Computed values

At the DFT (PBEsol) level, NbTeF2 (P4/mmm) (+3.6% biaxial strain in the (001) plane, other dimensions held) shows a calculated bandgap energy of 0.00 eV.

At the DFT (r2SCAN) level, CoRuGeSi (P4mm) (-1% biaxial strain in the (110) plane) shows a calculated bandgap energy of 0.00 eV.

At the LAK level, GaB3N4 (Imm2) (at 3 GPa) shows a calculated bandgap energy of 1.62 eV.

At the HSE06@PBE level, Zr2N2O (P1) shows a calculated bandgap energy of 3.27 eV.

According to DFT (PBEsol), B3NP2 (Imm2) has a calculated bandgap energy of 0.55 eV.

At the HSE06@PBE level, SnSiSe4 (C2) (+1% biaxial strain in the (001) plane) shows a calculated bandgap energy of 1.77 eV.

According to hybrid DFT (HSE06), PbHg2ZnTe4 (Pmm2) has a calculated bandgap energy of 0.66 eV.

At the RPBE level, Ta2VC3 (P-3m1) shows a calculated bandgap energy of 0.00 eV.

At the DFT (PBE) level, Zr2SSe3 (C2) (on the lattice of Sn2SSe3) shows a calculated bandgap energy of 1.56 eV.

At the PBE0 level, Pb2HfSnO6 (P4mm) shows a calculated bandgap energy of 4.22 eV.

According to GFN1-xTB (tight binding), BN (Fmm2) (+4.5% biaxial strain in the (010) plane, other dimensions held) has a calculated bandgap energy of 3.46 eV. Experimentally, unstrained BN (hexagonal, P63/mmc) has a band gap of 5.97 eV (single crystal).

At the GFN1-xTB (tight binding) level, W3MoSe8 (P-6m2) (+0.5% biaxial strain in the (0001) plane) shows a calculated bandgap energy of 1.03 eV.